DFT results

r²SCAN predicts that a (010)-oriented surface of Ir5RhAl6 (space group Cmmm) (slab thickness = 12.7 Å) has a mean NN distance of 2.536 Å, a distance between the top and bottom atomic planes of the slab of 10.82 Å and a shortest interatomic distance d_min of 2.477 Å.
HSE gives the (010) surface of In2GaAl2As5 (space group Imm2) (8.3 Å film) a mean NN distance of 2.484 Å, a distance between the top and bottom atomic planes of the slab of 6.880 Å and a shortest interatomic distance d_min of 2.422 Å.
GGA-PBEsol gives a (100)-oriented surface of Pt2PdNi6 (space group P42/mnm) (slab thickness = 3.8 Å) a mean NN distance of 2.392 Å, a distance between the top and bottom atomic planes of the slab of 2.554 Å and a shortest interatomic distance d_min of 2.237 Å.
r²SCAN gives a (100)-oriented surface of CaPdAgSi2 (space group I-4m2) (slab thickness = 4.2 Å) a mean NN distance of 2.487 Å, a distance between the top and bottom atomic planes of the slab of 3.384 Å and a shortest interatomic distance d_min of 2.315 Å.
r²SCAN gives a (11-20)-oriented surface of MoRu4Co (space group P-6m2) (slab thickness = 4.0 Å) a mean NN distance of 2.481 Å, a distance between the top and bottom atomic planes of the slab of 2.596 Å and a shortest interatomic distance d_min of 2.315 Å.
r²SCAN gives a (101)-oriented surface of Y2ScCu3 (space group P4/mmm) (slab thickness = 9.6 Å) a mean NN distance of 2.766 Å, a distance between the top and bottom atomic planes of the slab of 8.288 Å and a shortest interatomic distance d_min of 2.669 Å.
r²SCAN gives a (0001)-oriented surface of Ti3AsSe3 (space group P63/m) (slab thickness = 3.5 Å) a mean NN distance of 2.444 Å, a distance between the top and bottom atomic planes of the slab of 4.299 Å and a shortest interatomic distance d_min of 2.440 Å.
GGA-PBEsol predicts that a (10-10)-oriented surface of Ti5Ta (space group P-62m) (slab thickness = 4.3 Å) has a mean NN distance of 2.707 Å, a distance between the top and bottom atomic planes of the slab of 2.769 Å and a shortest interatomic distance d_min of 2.701 Å.
GGA-PBEsol predicts that a (11-20)-oriented film of NbPtCu (ca. 9 Å thick, outermost copper exchanged for lithium) has a mean NN distance of 2.570 Å, a geometric thickness (center to center of the outermost atoms) of 7.643 Å and a shortest interatomic distance between a substituted site and the remainder of the film of 2.529 Å.
HSE06+D3 predicts that a 2D sheet of Bi2S2Se (space group R-3m) (1L) has a mean NN distance of 2.788 Å, a geometric thickness (center to center of the outermost atoms) of 6.732 Å and a cell length a of 4.048 Å.
r²SCAN predicts that the (110) surface of La2Rh2Ga (space group Cmce) (10.1 Å film) has a mean NN distance of 2.578 Å, a distance between the top and bottom atomic planes of the slab of 9.305 Å and a shortest interatomic distance d_min of 2.467 Å.
r²SCAN gives a (100)-oriented surface of RuIn3 (space group Pnma) (slab thickness = 10.9 Å) a mean NN distance of 2.684 Å, a distance between the top and bottom atomic planes of the slab of 9.875 Å and a shortest interatomic distance d_min of 2.622 Å.
GGA-PBEsol gives a (11-20)-oriented surface of LiLa2TaO6 (space group R-3) (slab thickness = 8.5 Å) (remark: doubtful: the cells may differ in a second way, such as a distortion that only some of them made, so their differences needn't come from the stated change) a mean NN distance of 2.006 Å, a distance between the top and bottom atomic planes of the slab of 8.247 Å and a shortest interatomic distance d_min of 1.813 Å.
r²SCAN gives the (110) surface of CoPtNi2Al4 (space group P4mm) (6.1 Å film) a mean NN distance of 2.466 Å, a distance between the top and bottom atomic planes of the slab of 4.438 Å and a shortest interatomic distance d_min of 2.372 Å.
HSE gives a (010)-oriented surface of Al4PAsSb2 (space group Cm) (slab thickness = 6.2 Å) a mean NN distance of 2.448 Å, a distance between the top and bottom atomic planes of the slab of 4.856 Å and a shortest interatomic distance d_min of 2.322 Å.
r²SCAN gives a (100)-oriented surface of Sc3Pt2Al (space group Immm) (slab thickness = 7.1 Å) a mean NN distance of 2.668 Å, a distance between the top and bottom atomic planes of the slab of 5.941 Å and a shortest interatomic distance d_min of 2.533 Å.
r²SCAN gives a (110)-oriented surface of Ta2AuAl (space group P4mm) (slab thickness = 4.0 Å) a mean NN distance of 2.629 Å, a distance between the top and bottom atomic planes of the slab of 2.244 Å and a shortest interatomic distance d_min of 2.599 Å.
r²SCAN predicts that a (001)-oriented surface of Na5GaGe2 (space group P21/m) (slab thickness = 8.1 Å) has a mean NN distance of 2.786 Å, a distance between the top and bottom atomic planes of the slab of 7.513 Å and a shortest interatomic distance d_min of 2.351 Å.
HSE predicts that a (100)-oriented surface of stannite Ag2CdGeSe4 (slab thickness = 14.7 Å) has a mean NN distance of 2.449 Å, a distance between the top and bottom atomic planes of the slab of 14.99 Å and a shortest interatomic distance d_min of 2.308 Å.
r²SCAN gives a (11-20)-oriented surface of BaGa5 (space group P6/mmm) (slab thickness = 9.1 Å) a mean NN distance of 2.791 Å, a distance between the top and bottom atomic planes of the slab of 6.881 Å and a shortest interatomic distance d_min of 2.567 Å.
HSE gives a (010)-oriented surface of Li3AlGa2O6 (space group Cm) (slab thickness = 4.6 Å) a mean NN distance of 1.761 Å, a distance between the top and bottom atomic planes of the slab of 3.384 Å and a shortest interatomic distance d_min of 1.706 Å.
r²SCAN predicts that a (100)-oriented surface of Pd2ZnIn2 (space group P4/mbm) (slab thickness = 6.9 Å) has a mean NN distance of 2.648 Å, a distance between the top and bottom atomic planes of the slab of 5.742 Å and a shortest interatomic distance d_min of 2.554 Å.
r²SCAN predicts that the (110) surface of CaLaPdAu (space group F-43m) (7.6 Å film) has a mean NN distance of 3.028 Å, a distance between the top and bottom atomic planes of the slab of 5.264 Å and a shortest interatomic distance d_min of 2.898 Å.
GGA-PBEsol predicts that a (010)-oriented film of Ba3In2Bi4 (about 7 Å thick, orientation given in the ordered crystal's axes, with gallium in place of the outermost indium) has a mean NN distance of 3.046 Å, a geometric thickness (center to center of the outermost atoms) of 5.139 Å and a shortest interatomic distance between a substituted site and the remainder of the film of 2.794 Å.